First-principles data

| Formula | Symmetry | Method | Heat of formation [eV/atom] |
|---|---|---|---|
| Ba3Zn3SbAs2H3 | R3 | PET-OMAD-S (machine-learned potential) | -0.70 |
| Fr2NbSeI3Cl2 | Cm | r²SCAN | -1.48 |
| intermetallic TiNb3Cu2Al6 | R3m | PET-OMat-S (machine-learned potential) | -0.39 |
| RbHgBiBr6 | P312 | MS-PBEl | -0.90 |
| In3PSb2 | P3m1 | r²SCAN | -0.23 |
| intermetallic Y3HfZn4 | P4/mmm | r²SCAN | -0.33 |
| intermetallic PdCu4Sn | F-43m | GGA-PBEsol | -0.09 |
| SrCaNI | R-3m | LDA | -1.72 |
| zirconium titanium nitride (Zr5TiN6) | P-6m2 | r²SCAN | -1.85 |
| Sr2ScAuO6 | Fm-3m | r2SCAN+D3(BJ) | -2.37 |
| vanadium gallium carbide (V2GaC) | R3m | RPA@r2SCAN | -0.53 |
| ordered In0.25Al0.75P0.75Sb0.25 | P3m1 | HSE06 | -0.46 |